DFT results

A slab model of the (001) surface of Rh₃Ni₄ (~12 Å slab cut parallel to {100} of the cubic parent structure, with Ir occupying the outermost Rh sites) was studied in PBEsol, where its WF equals 5.73 eV.
Within HSE06, the (101) surface of GdFe2B2 in I4/mmm (13.4 Å film) is found to have a net magnetization of 2.25 Bohr magnetons per atom.
A (101̄1)-oriented surface of Co₃Ni₂ in R3̄m (6.3 Å thick) was studied in r²SCAN, where its WF equals 4.59 eV.
Mn₂Cr₃GaS₈ in R3̄m was studied in r²SCAN, where its maximum local spin moment equals 4.194 μ_B.
NiPt in P2/m was studied in r²SCAN, where its average volume per atom equals 13.2 Å^3/atom.
Within HSE06, a (112̄0)-oriented surface of ordered Cd₀.₂Zn₀.₈Se₀.₄Te₀.₆ in R3m (4.2 Å thick) is found to have a nearest-neighbor distance averaged over all atoms of 2.505 Å, a slab thickness d between the centres of the outermost atoms of 3.067 Å and a shortest interatomic distance of 2.383 Å.
Within PBEsol, the point defect Cl_O (site 1 of 4) in KLa₂TaO₆ in C2/m (site fraction 1/24) is found to have a net spin magnetic moment per cell of 1 μ_B and a maximum local spin moment of 0.054 μ_B.
A (010)-oriented surface of Mg₂PtPd₃ in Cmmm (6.1 Å thick) was studied in HSEsol (remark: doubtful: it includes the strain energy of another functional's geometry), where its specific surface energy equals 1.49 J/m².
The point defect Fe_Al⁰ (site 2 of 2) in LaFeAl₂O₆ in R3 (cell size N_atoms = 40) was studied in PBEsol (remark: not the ground state), where its net spin magnetic moment per cell equals 25 μ_B and its maximum local spin moment equals 3.860 μ_B.
Within optB86b-vdW, a (001)-oriented surface of anticotunnite magnesium silicide (16.0 Å thick) is found to have a WF of 3.80 eV.
The (100) surface of TaIr in Pmma (6.9 Å film) was studied in mBEEF (remark: doubtful: it includes the strain energy of another functional's geometry), where its specific surface energy equals 2.68 J/m².
Within r2SCAN+SOC, a (110)-oriented surface of ZrSnTe₄ in Imma (8.4 Å thick) is found to have an EA of 5.37 eV.
Sr2FeReO6 in I4/m was studied in HSE06 (remark: doubtful), where its maximum local spin moment equals 4.096 μ_B.
Within PBEsol, a (101̄0)-oriented surface of CrNi₅ in P6̄2m (11.0 Å thick) is found to have a nearest-neighbor distance averaged over all atoms of 2.413 Å, a slab thickness d between the centres of the outermost atoms of 9.758 Å and a shortest interatomic distance of 2.389 Å.
The point defect V_Ge⁰ (next to 5 Ge and 5 Mo) in ordered MoSi₀.₅Ge₁.₅ in Cm (36-atom cell, chemical potentials of the pure elements) was studied in LDA (remark: doubtful: it includes the strain energy of another functional's geometry), where its E_f equals 2.18 eV.
A (010)-oriented surface of PdAu₆In₂ in C2/m (8.2 Å thick) was studied in r2SCAN+SOC (remark: doubtful: it includes the strain energy of another functional's geometry), where its specific surface energy equals 1.07 J/m².
The (010) surface of CdSnO3 in P21/m (8.1 Å film) was studied in PBEsol, where its EA equals 5.16 eV.
Within HISS, Hf2Co2Au in P4/mbm is found to have a calculated E_gap of 0.00 eV.
Within PET-OMat-S (machine-learned potential), a (001)-oriented surface of Ta₂W in I4/mmm (19.5 Å thick) is found to have a specific surface energy of 2.69 J/m².
A (001)-oriented surface of HfZr₂CN₂ in I4/mmm (13.8 Å thick) was studied in r²SCAN, where its calculated E_gap equals 0.00 eV.
The point defect Cs_Rb (10-fold site) in ordered Rb₂S₀.₅Se₀.₅ in R3̄m (site fraction 1/16) was studied in PBEsol, where its calculated widest band gap in the vicinity of the Fermi level equals 1.865 eV and its calculated gap between the highest occupied and lowest unoccupied levels equals 1.865 eV.
A (001)-oriented surface of UMoC₂ in Pnma (11.0 Å thick) was studied in r2SCAN+D3(BJ)-ATM, where its density of electronic states g(E) within roughly 0.2 eV on either side of the Fermi level equals 1.031 states/eV per atom.
A (112̄0)-oriented surface of CdBiSb in P3m1 (12.8 Å thick) was studied in r²SCAN, where its WF equals 4.33 eV.
Within HSE06, ordered Sn₀.₂₅Si₀.₂₅Ge₀.₅ in P4̄m2 is found to have a calculated widest band gap in the vicinity of the Fermi level of 0.353 eV and a calculated gap between the highest occupied and lowest unoccupied levels of 0.353 eV.
ordered Mg₄Ag₃Al₀.₅Ga₀.₅ in I4/mmm was studied in HSE06, where its density of electronic states g(E) within roughly 0.4 eV on either side of the Fermi level equals 0.262 states/eV per atom.
Ba₂GeBi₂ in C2/m was studied in PET-OMat-S+D3(BJ) (machine-learned potential), where its enthalpy of formation equals -0.66 eV per atom.
Within SOGGA, the point defect P_Se in ordered Cd₀.₁₂₅Zn₀.₈₇₅S₀.₈₇₅Se₀.₁₂₅ in P3m1 (site fraction 1/4) (remark: doubtful: the moment doesn't fit the electron count, so bands are partly filled on this k-mesh) is found to have a net spin magnetic moment per cell of 0.556 μ_B and a maximum local spin moment of 0.131 μ_B.
Within r2SCAN+rVV10, a sheet of InSbS4 in P2/m (3 layers) is found to have a calculated Eg^dir of 0.928 eV.
Within r²SCAN, a neutral Pd vacancy in PdAu5In2 in Pbam (32-atom cell, from the pure elements) is found to have an E_f of 0.73 eV.
Within r2SCAN+SOC, TaNb₇N₅ in Amm2 is found to have a density of electronic states g(E) within roughly 0.4 eV on either side of the Fermi level of 0.508 states/eV per atom.
A 2D form of ZrBrCl was studied in SCAN+rVV10 (remark: doubtful), where its EA equals 3.03 eV.
The point defect Se_S⁰ (site 1 of 5) in CdZn₅S₅Se in Cm (cell size N_atoms = 36) was studied in HSE06, where its calculated widest band gap in the vicinity of the Fermi level equals 2.484 eV and its calculated gap between the highest occupied and lowest unoccupied levels equals 2.484 eV.